Computed values

* GaSb (F-43m) with Ge on 3.12% of the Ga sites (5.5×10²⁰ cm⁻³), periodic array of neutral dopants, at the undoped r2SCAN+rVV10 lattice, no spin-orbit coupling: r2SCAN meta-GGA (remark: the same calculation in HSE06 missed its lab check) calculated ΔEg (undoped host, same electron density, jellium background) 0.000 eV
* AlAs (F-43m) with Ge on 6.25% of the As sites (1.4×10²¹ cm⁻³), periodic array of neutral dopants, at the undoped r2SCAN lattice, no spin-orbit coupling: LAK on r2SCAN geometries (remark: the same calculation in HSE06 missed its lab check) calculated energy gap change of the dopant-free host with an equal number of holes in a homogeneous neutralizing background 0.042 eV, optical mass of the pristine host at the same hole density with compensating jellium 0.598 m0, unscreened Drude plasma frequency of the pure host with equivalent jellium-compensated hole doping 1.77 eV